Calculated properties

## W3Cs8TeO16 in Pm
r²SCAN results
crystallographic density Dx: 5.02 g/cm^3
ΔE vs. competing phases: 0 meV/atom
cohesive energy (E_coh): 4.92 eV/atom

## Hf2Lu4Na3RbO12 in C2/m
r²SCAN results
crystallographic density Dx: 6.72 g/cm^3
ΔE vs. competing phases: 58 meV/atom
cohesive energy (E_coh): 6.33 eV/atom

## KBaCa3Co8GaGe7 in I4mm
r2SCAN+rVV10 results
crystallographic density Dx: 5.61 g/cm^3
ΔE vs. competing phases: 77 meV/atom
cohesive energy (E_coh): 4.18 eV/atom
DOS(EF): 0.40 per eV per atom

## GaBa3NaAs2Te2 in P21/c
r2SCAN+rVV10 results
crystallographic density Dx: 4.94 g/cm^3
ΔE vs. competing phases: 45 meV/atom
cohesive energy (E_coh): 3.82 eV/atom

## Ti2Hf3Si3 in P63/mcm
r²SCAN results
crystallographic density Dx: 8.76 g/cm^3
ΔE vs. competing phases: -20 meV/atom
cohesive energy (E_coh): 6.17 eV/atom
DOS(EF): 0.41 per eV per atom

## CuRb3Si4 in Pmmn
r²SCAN results
crystallographic density Dx: 2.91 g/cm^3
ΔE vs. competing phases: -20 meV/atom
cohesive energy (E_coh): 3.23 eV/atom

## RhLaAs in I41md
r²SCAN results
crystallographic density Dx: 7.96 g/cm^3
ΔE vs. competing phases: -2 meV/atom
cohesive energy (E_coh): 5.36 eV/atom
DOS(EF): 0.50 per eV per atom

## Ti7C6N in R-3
r²SCAN results
crystallographic density Dx: 4.98 g/cm^3
ΔE vs. competing phases: 0 meV/atom
cohesive energy (E_coh): 7.09 eV/atom
DOS(EF): 0.16 per eV per atom

## Sc2Mn3Te3O18 in R32
r2SCAN+rVV10 results
crystallographic density Dx: 5.21 g/cm^3
ΔE vs. competing phases: 47 meV/atom
cohesive energy (E_coh): 4.93 eV/atom

## Ta3Al3Fe2Zn4N12 in Pc
r²SCAN results
crystallographic density Dx: 6.74 g/cm^3
ΔE vs. competing phases: 47 meV/atom
cohesive energy (E_coh): 5.34 eV/atom

## Mn2Na2Si2O7 in P21/c
r2SCAN+U results
crystallographic density Dx: 3.23 g/cm^3
ΔE vs. competing phases: 3 meV/atom

## Au4Ta3 in P4/nmm
r²SCAN results
crystallographic density Dx: 17.97 g/cm^3
ΔE vs. competing phases: 13 meV/atom
cohesive energy (E_coh): 5.48 eV/atom
DOS(EF): 0.41 per eV per atom

## Fe5Si2Te2 in P42/m
r²SCAN results
crystallographic density Dx: 6.50 g/cm^3
ΔE vs. competing phases: 295 meV/atom
cohesive energy (E_coh): 4.04 eV/atom
DOS(EF): 0.37 per eV per atom

## VSi2O6 in P-1
r2SCAN+U results
crystallographic density Dx: 3.03 g/cm^3
ΔE vs. competing phases: 20 meV/atom

## InTlZn7Ge7As16 in P1
HSE06 results
crystallographic density Dx: 5.48 g/cm^3
ΔE vs. competing phases: 21 meV/atom

## ZrHfInLiS6 in C2
r2SCAN+rVV10 results
crystallographic density Dx: 4.49 g/cm^3
ΔE vs. competing phases: 41 meV/atom
cohesive energy (E_coh): 5.03 eV/atom

## TaZr2Si2 in P4/mbm
PBEsol results
crystallographic density Dx: 8.09 g/cm^3
ΔE vs. competing phases: -14 meV/atom
DOS(EF): 0.37 per eV per atom

## Sn5Ta4Ti8C8 in P-6m2
r²SCAN results
crystallographic density Dx: 8.51 g/cm^3
ΔE vs. competing phases: -9 meV/atom
cohesive energy (E_coh): 6.64 eV/atom
DOS(EF): 0.37 per eV per atom

## Cr3Mg2N5 in P63/mmc
r²SCAN results
crystallographic density Dx: 5.11 g/cm^3
ΔE vs. competing phases: 42 meV/atom
cohesive energy (E_coh): 4.61 eV/atom
DOS(EF): 0.35 per eV per atom

## DyCsS2 in P63/mmc
r2SCAN+rVV10 results
crystallographic density Dx: 5.25 g/cm^3
ΔE vs. competing phases: -153 meV/atom

## Zn24Se6S17 in Pm
r²SCAN results
crystallographic density Dx: 4.51 g/cm^3
ΔE vs. competing phases: 35 meV/atom
cohesive energy (E_coh): 3.04 eV/atom

## Na2Zr6Ta3C6O6 in C2/m
r²SCAN results
crystallographic density Dx: 7.39 g/cm^3
cohesive energy (E_coh): 7.27 eV/atom
DOS(EF): 0.152 per eV per atom

## KSn2I4Br in I4/mcm
r²SCAN results
crystallographic density Dx: 4.75 g/cm^3
ΔE vs. competing phases: 18 meV/atom
cohesive energy (E_coh): 2.59 eV/atom

## NdTiO2N in P212121
HSE06+D3 results
crystallographic density Dx: 6.80 g/cm^3
ΔE vs. competing phases: 4 meV/atom

## Ag2Lu2Ba3O5Te2 in I4/mmm
SCAN results
crystallographic density Dx: 7.56 g/cm^3

## Pt2Ta in Cmcm
r²SCAN results
crystallographic density Dx: 19.62 g/cm^3
ΔE vs. competing phases: -64 meV/atom
cohesive energy (E_coh): 7.26 eV/atom
DOS(EF): 0.35 per eV per atom

## Cd4Ru3Ta2 in I4/mmm
r²SCAN results
crystallographic density Dx: 11.47 g/cm^3
cohesive energy (E_coh): 4.55 eV/atom
DOS(EF): 0.404 per eV per atom

## Ta3Hf5Sc2C10 in R-3m
r²SCAN results
crystallographic density Dx: 11.36 g/cm^3
cohesive energy (E_coh): 7.95 eV/atom
DOS(EF): 0.137 per eV per atom

## Cd14GeTe16 in I-42m
r2SCAN+rVV10 results
crystallographic density Dx: 5.72 g/cm^3
ΔE vs. competing phases: 7 meV/atom
cohesive energy (E_coh): 2.49 eV/atom

## NaLiNb2Te4 in Pnnm
r2SCAN+rVV10 results
crystallographic density Dx: 6.28 g/cm^3
ΔE vs. competing phases: 26 meV/atom
cohesive energy (E_coh): 4.03 eV/atom

## HfBaRb2O4 in P2/c
r2SCAN+rVV10 results
crystallographic density Dx: 6.35 g/cm^3
ΔE vs. competing phases: 57 meV/atom
cohesive energy (E_coh): 5.49 eV/atom

## Y2Lu8LiNa4CsO18 in C2/m
r²SCAN results
crystallographic density Dx: 6.69 g/cm^3
cohesive energy (E_coh): 6.20 eV/atom